Computed values

crystal, space group, functional, remark, ΔE_f [eV/atom]
Sc2Y3AlN6, Cmmm, DFT-LDA, doubtful: it includes the strain energy of another functional's geometry, -1.90
Cd2ZnSTe2, I-4m2, DFT (PBEsol), -, -0.45